DFT results

o-HfO2 in #29, fluorine on the oxygen site, on the O site with 3 Hf neighbours at a mean 2.10 Å, net spin 1 μB at charge 0 and 0 μB at charge -1, in a metastable form at charge 0; HISS (remark: one charge is never the lowest (negative U)); configuration-coordinate difference ΔQ between the q = 0 and q = -1 equilibrium geometries 5.60 amu^½ Å; ΔR_max between charge states 0 and -1 0.45 Å